When a Cl atom (bonded to 3 Rh of the surface; one of 2 alike) of the adsorbed product of the step TiCl3* → TiCl2* + Cl* (earlier: TiCl4 dissociates at its bond to Cl) on clean Rh(111) (coverage 1.01 per nm²) is calculated with r2SCAN+rVV10 (remark: the product may have lower forms), the shortest Cl–Rh bond length to the surface is 2.42 Å, the max. Cl-Rh bond length (adsorbate-substrate) is 2.45 Å and the height z (z = 0 at the top heavy atom of the adsorbate-free surface) is 1.9 Å.